A scandium substitutional on hafnium in hafnium pyrovanadate (space group Pa-3, #205) (site fraction 1/4) was studied in r²SCAN, where its net spin magnetic moment per cell equals 1 Bohr magnetons and its maximum site-projected spin moment equals 0.078 Bohr magnetons.
Within HSE06+D3, a sheet of ZnS2C2O6F6 (space group R-3) (1 layer) is found to have a calculated lowest direct bandgap of 8.335 eV and a hole conductivity effective mass (directional harmonic mean) of 2.069 m_0.
The (110) surface of V5Al4 (space group I4/mmm) (12.2 Å film) was studied in r²SCAN, where its specific surface energy equals 1.87 J/m².
Within optB88-vdW, Sr2MgPd4Si3 (space group P-4m2) is found to have a D(E) averaged from about 0.4 eV below to about 0.4 eV above EF of 0.520 states/eV per atom.
Within DFT-LDA, a zinc substitutional on aluminum in Zr3In2Al (space group P4/mmm, #123) (site fraction 1/4) is found to have a D(E) averaged from about 0.4 eV below to about 0.4 eV above EF of 0.710 states/eV per atom.
A neutral zinc-site vacancy (site 2 of 5) in MgCd2Zn5O8 (space group Pm, #6) (32-atom cell, chemical potentials of the pure elements) was studied in GGA-PBEsol, where its E_form equals 5.39 eV.
The (110) surface of Hf3RuZn2 (space group P4/mmm) (4.6 Å film) was studied in HSE, where its D(E) averaged from about 0.2 eV below to about 0.2 eV above EF equals 1.115 states/eV per atom.
Within GGA-PBEsol, Mn2Co4SnPb (space group P4/mmm) is found to have a calculated density of 10.57 g/cm^3, an average nearest-neighbor distance of 2.566 Å, an average bond length from Sn to its 8 closest atoms of 2.554 Å and an average bond length from Pb to its 8 closest atoms of 2.602 Å.
Within GGA-PBEsol, the HfFeP(100) surface (space group Pnma, #62) (9.3 Å thick film) is found to have a specific surface energy of 2.71 J/m².
Within PET-OMAD-S (machine-learned potential), V3W2Mo3 (space group Immm, #71) is found to have an atomic volume of 14.5 Å^3/atom.
Within GGA-PBEsol, the SrRu2Ge2(100) surface (space group I4/mmm, #139) (8.6 Å thick film) is found to have a calculated energy band gap of 0.00 eV.
A sodium substitutional on cesium in cubic cesium potassium antimonide (site fraction 1/8) was studied in r²SCAN, where its lattice parameter a equals 8.609 Å, its ⟨d⟩ from the doped site to its 8 NNs equals 3.654 Å and its atomic volume change ΔΩ/Ω0 equals -1.269 %.
Within DFT-LDA, the (010) surface of Pt4Pd3 (space group Immm) (3.9 Å film) is found to have a D(E) averaged from about 0.2 eV below to about 0.2 eV above EF of 1.896 states/eV per atom.
Within PET-OMat-S (machine-learned potential), the NiYb(010) surface (space group Pnma, #62) (5.8 Å thick film) is found to have a specific surface energy of 1.31 J/m².
Within DFT-LDA, the Y2RuNi(110) surface (space group P4/mmm, #123) (7.1 Å thick film) is found to have a D(E) averaged from about 0.2 eV below to about 0.2 eV above EF of 0.934 states/eV per atom.
Neutral antisite hafnium on the titanium sublattice in HfTi2Zn3 (space group P4/mmm, #123) (24-atom cell, chemical potentials of the pure elements) was studied in WC (remark: doubtful: it includes the strain energy of another functional's geometry), where its E_form equals -0.06 eV.
Within GGA-PBEsol, neutral antisite indium on the magnesium sublattice (site 3 of 3) in Mg5In (space group Cmmm, #65) (In-rich limit, 36-atom supercell) is found to have an E_form of -0.36 eV.
Within GGA-PBEsol, the LaAgOSe(100) surface (space group P4/nmm, #129) (10.2 Å thick film) is found to have a specific surface energy of 0.89 J/m².
Within optPBE-vdW, the (110) surface of BaCa2Mg (space group P4mm) (8.7 Å film) (remark: doubtful) is found to have a D(E) averaged from about 0.2 eV below to about 0.2 eV above EF of 1.427 states/eV per atom.
A neutral indium-site vacancy (site 2 of 2) in Sc5In3N8 (space group P2/m, #10) (32-atom cell, chemical potentials of the pure elements) was studied in GGA-PBEsol, where its E_form equals 4.83 eV.
GeSeTe (space group Pmm2) was studied in rVV10, where its D(E) averaged from about 0.2 eV below to about 0.2 eV above EF equals 0.360 states/eV per atom, its mean Fermi speed equals 5.365 10⁵ m/s, its Hill-averaged shear modulus GH equals 12.11 GPa, its Hill-averaged Young's modulus equals 32.08 GPa and its ν (Hill average) equals 0.325.
Within r²SCAN, neutral antisite selenium on the tellurium sublattice in SrAl2Se2Te2 (space group Cccm, #66) (simulation box of 28 atoms) is found to have a maximum host-atom displacement of 0.170 Å.
Within GGA-PBEsol, iron tetranitride (space group P-1, #2) is found to have a formation energy of 0.30 eV/atom.
Within MS-B86bl, neutral antisite selenium on the sulfur sublattice (site 2 of 5) in a sheet of Hf2SnS5Se (27-atom cell, chemical potentials of the pure elements) (remark: doubtful: it includes the strain energy of another functional's geometry) is found to have an E_form of 0.13 eV.
A neutral vanadium-site vacancy (next to 6 Mo, 4 Nb and 4 V) in Nb2V5Mo5 (space group C2/m, #12) (36-atom cell, chemical potentials of the pure elements) was studied in r²SCAN, where its E_form equals 4.04 eV.
Within r²SCAN, VWC2 (space group Imm2) is found to have a D(E) averaged from about 0.4 eV below to about 0.4 eV above EF of 0.644 states/eV per atom.
Within sX-LDA, MnTiVSe4 (space group P1, #1) is found to have a calculated widest band gap in the vicinity of the Fermi level of 0.844 eV, a calculated energy gap between occupied and unoccupied states of 0.844 eV and a maximum site-projected spin moment of 4.664 Bohr magnetons.
Within GAM, Hf3Si (space group Pm-3m, #221) is found to have a D(E) averaged from about 0.2 eV below to about 0.2 eV above EF of 0.909 states/eV per atom and a mean Fermi speed of 3.455 10⁵ m/s.
the ScTiIrNi(110) surface (space group F-43m, #216) (4.4 Å thick film) was studied in GGA-PBEsol, where its D(E) averaged from about 0.2 eV below to about 0.2 eV above EF equals 0.984 states/eV per atom.
Within DFT-LDA, LaCuAl3 (space group Fmm2, #42) is found to have a calculated energy band gap of 0.00 eV.
BaSrZr2O6 (space group I-42m, #121) was studied in rigid-ion Morse (force field), where its atomic volume equals 14.5 Å^3/atom.
the Pt4Cu(110) surface (space group I4/m, #87) (8.6 Å thick film) was studied in v2-sregTM, where its D(E) averaged from about 0.2 eV below to about 0.2 eV above EF equals 1.389 states/eV per atom.